MgCo2IrC [P4/mmm]; r2SCAN; Co-site field-gradient asymmetry parameter: 0.85
Hf4RhIr3 [I4/mmm]; r2SCAN; Hf-site field-gradient asymmetry parameter: 0.84
LaMg4Pt [Pmma]; r2SCAN; La-site field-gradient asymmetry parameter: 0.12; platinum electric field gradient (Vzz): 11.8 ×10²¹ V/m²; Pt-site field-gradient asymmetry parameter: 0.78
W2PdPt8 [C2/m]; r2SCAN; W-site field-gradient asymmetry parameter: 0.35
LaMg5Ir2 [Immm]; r2SCAN; La-site field-gradient asymmetry parameter: 0.30; iridium electric field gradient (Vzz): -11.0 ×10²¹ V/m²; Ir-site field-gradient asymmetry parameter: 0.03
La2YMg3Ir2Pt [Amm2]; r2SCAN; La-site field-gradient asymmetry parameter: 0.12
Sn2GeTe3 [Immm]; r2SCAN+rVV10; Ge-site field-gradient asymmetry parameter: 0.09
La2Pt6GeB [I4mm]; r2SCAN; La-site field-gradient asymmetry parameter: 0.53; highest ν_NQR(La): 1.78 MHz
La4SnGe [P21/m], 119Sn Mössbauer spectrum; r2SCAN; Sn-site field-gradient asymmetry parameter: 0.41
Ba2NiPt4Ge3 [P-4m2]; r2SCAN; Ni-site field-gradient asymmetry parameter: 0.02
CaLaMg4Ir2 [Amm2]; r2SCAN; La-site field-gradient asymmetry parameter: 0.36
Rb2AuF4 [P4/mmm]; r2SCAN; Rb-site field-gradient asymmetry parameter: 0.28; gold electric field gradient (Vzz): 22.7 ×10²¹ V/m²; Au-site field-gradient asymmetry parameter: 0.00
PdPt3Cu2 [Fddd]; r2SCAN; Pd-site field-gradient asymmetry parameter: 0.69
NiIr2O6 [P4_2/mnm]; r2SCAN+U; Ni-site field-gradient asymmetry parameter: 0.13; iridium electric field gradient (Vzz): -20.8 ×10²¹ V/m²; Ir-site field-gradient asymmetry parameter: 0.27
Sc3Pd2Au2 [C2/m]; r2SCAN; Pd-site field-gradient asymmetry parameter: 0.09; gold electric field gradient (Vzz): -9.67 ×10²¹ V/m²; Au-site field-gradient asymmetry parameter: 0.70
Sr2MnCrO6 [Fm-3m]; r2SCAN+U; Cr-site field-gradient asymmetry parameter: 0.00; Cr quadrupolar coupling magnitude: 25.4 MHz; highest ν_NQR(Cr): 12.7 MHz; oxygen electric field gradient (Vzz): 9.52 ×10²¹ V/m²; O-site field-gradient asymmetry parameter: 0.25; O quadrupolar coupling magnitude: 5.89 MHz
Ni6RhPt3 [P2_1/m]; r2SCAN; Rh-site field-gradient asymmetry parameter: 0.21
Sc2Mg2Ag2AuTl [P-4m2]; r2SCAN; Mg-site field-gradient asymmetry parameter: 0.05
Rb2Au2PaTe4 [C2/m]; r2SCAN+rVV10; Rb-site field-gradient asymmetry parameter: 0.88; gold electric field gradient (Vzz): 40.9 ×10²¹ V/m²; Au-site field-gradient asymmetry parameter: 0.29
Nb3V3Ir2 [R32]; r2SCAN; V-site field-gradient asymmetry parameter: 0.79
Ti2NiPt2CuAl2 [P-4m2]; r2SCAN; Al-site field-gradient asymmetry parameter: 0.01
HfAu4In [C2/m]; r2SCAN; Hf-site field-gradient asymmetry parameter: 0.07
C12H11Cl2HgNO3 [P-1]; r2SCAN+rVV10; N-site field-gradient asymmetry parameter: 0.11; mercury electric field gradient (Vzz): -38.9 ×10²¹ V/m²; Hg-site field-gradient asymmetry parameter: 0.73
Ti2Mn2RhIrAl2 [P-4m2]; r2SCAN; Ti-site field-gradient asymmetry parameter: 0.32
RbCeHgTe3 [Cmcm]; r2SCAN+rVV10; Rb-site field-gradient asymmetry parameter: 0.23; mercury electric field gradient (Vzz): -13.9 ×10²¹ V/m²; Hg-site field-gradient asymmetry parameter: 0.43
FeCr2IrO8 [Cmmm]; r2SCAN+U; Fe-site field-gradient asymmetry parameter: 0.11
W5RuIr6 [Immm]; r2SCAN; Ru-site field-gradient asymmetry parameter: 0.33
KNa3Zn2Ge2 [Pm]; r2SCAN; Zn-site field-gradient asymmetry parameter: 0.07
Pd3Ag2Au4 [C2/m]; r2SCAN; Ag-site field-gradient asymmetry parameter: 0.14
LaCuAuGa2 [Imm2]; r2SCAN; Cu-site field-gradient asymmetry parameter: 0.65
La2Ir2Ag [Immm]; r2SCAN; La-site field-gradient asymmetry parameter: 0.45; iridium electric field gradient (Vzz): 28.4 ×10²¹ V/m²; Ir-site field-gradient asymmetry parameter: 0.73
Ti2CoNiPt2Al2 [P-4m2]; r2SCAN; Ti-site field-gradient asymmetry parameter: 0.09; cobalt electric field gradient (Vzz): -0.45 ×10²¹ V/m²; Co-site field-gradient asymmetry parameter: 0.19